RPBE run on Zr segregated at the Σ5 (210)[001] symmetric tilt grain boundary in bcc Mo, one solute atom per 0.89 nm² (remark: only its sign in r2SCAN was checked against measurements) finished: ΔW_sep per solute atom (Rice-Wang), solute at the most stable site of either fracture surface, negative for embrittlement = -0.45 eV